Calculated properties

[DFT-PBEsol] yttrium orthoniobate in P2_1, No. 4, strontium-on-yttrium substitution (Sr_Y), 1 in 4: a = 5.188 Å, length of lattice vector b = 5.177 Å, c lattice constant = 5.407 Å, mean distance between the dopant and its 7 nearest neighbours = 2.459 Å, volumetric strain based on volume per atom = 2.119 %
[DFT-PBE] calcium hydride chloride in P6_3/mmc, No. 194: a = 3.847 Å, c lattice constant = 8.171 Å